Calculated properties

Compound	Space group	Theory	Drude plasma frequency [eV]	Root mean square (RMS) electron velocity on the Fermi surface [×10⁵ m/s]	ρ·λ [×10⁻¹⁶ Ω m²]	Lowest free-carrier plasma energy [eV]	Maximum plasma frequency [eV]	Product of bulk resistivity and mean free path (ρ_0λ) along the optimal axis [×10⁻¹⁶ Ω m²]
YMg4Al2	Cmmm	r2SCAN	4.99	7.73	15.9	4.87	5.06	15.4